ligand-exchange pathway from BH(CH3)2 + AlH3 to BH2CH3 + AlH2(CH3) in the gas phase | ωB97X-D3(BJ) | B-H distance (new bond in the first product) 1.20 Å | B-H Mayer bond order (new bond in the first product) 0.98 | Hirshfeld charge on the B in the first product 0.18 e | Al-C distance (new bond in the second product) 1.95 Å | Al-C Mayer bond order (new bond in the second product) 1.07 | Hirshfeld charge on the Al in the second product 0.52 e
ligand-exchange pathway from BHBr2 + SiH4 to BH2Br + SiH3Br in the gas phase | ωB97X-D3(BJ) | B-H distance (new bond in the first product) 1.19 Å | B-H Mayer bond order (new bond in the first product) 0.98 | Hirshfeld charge on the B in the first product 0.15 e | Si-Br distance (new bond in the second product) 2.21 Å | Si-Br Mayer bond order (new bond in the second product) 1.13 | Hirshfeld charge on the Si in the second product 0.31 e